At the r2SCAN+rVV10 level, a surface N atom (bonded to 5 Ti, and to C of the adsorbate; 0.3 Å below the adsorbate-free surface's top heavy atom) beside reacted CF (split into C (on N and Ti) and F (on Ti)) on clean (100) surface of TiN (surface coverage 0.86 nm⁻²) (remark: other products may be lower) shows a distance from N to its nearest bonded Ti neighbour of 1.90 Å, a maximum bond distance r_max(N–Ti) of 2.17 Å and a d(N–C_ads) of 1.32 Å.